First-principles data

| formula | case | theory | remark | initial-state In 1s binding-energy shift (relative to its element's mean in the defect-free film) [eV] | initial-state In 1s binding-energy shift (relative to the same atom without the defect) [eV] |
|---|---|---|---|---|---|
| amorphous In-Zn-O with In:Zn = 2:1 | In atom (bonded to 6 O; to 5 O without the defect; 2.50 Å from the defect) at interstitial H (charge -1; as a hydroxyl; nearest metals Zn at 2.3 Å, In at 2.5 Å, In at 2.7 Å, In at 2.8 Å and In at 2.9 Å) | DFT (r2SCAN) | not checked against measurements; a learned potential made the glass; it may ionize in a larger cell; metals trap two of the electrons, and in HSE06 such forms are almost never as stable as charge +1; without the cell's charged background, about 0.2 eV higher per unit of positive charge; with the core hole its sign may differ | -0.25 | -0.18 |